DFT results

Formula & Case & Method & Vacuum-aligned lowest empty level of the slab after reaction and purge of any gaseous product [eV] \\
\hline
SiO2(101) (α-cristobalite, 4.9 single silanols/nm²) & reaction O-SiH(NMe2)(OH)* + H2O → O-SiH(OH)2* + HNMe2 (co-reactant's ligand exchange; following O-H* + SiH(NMe2)3 → O-SiH(NMe2)2* + HNMe2 and then O-SiH(NMe2)2* + H2O → O-SiH(NMe2)(OH)* + HNMe2; the grafted Si is bonded to one O of the surface), simulation box cross-sectional area: 1.63 nm2 & HSE06-D3(BJ)//r2SCAN+rVV10 & -1.44 \\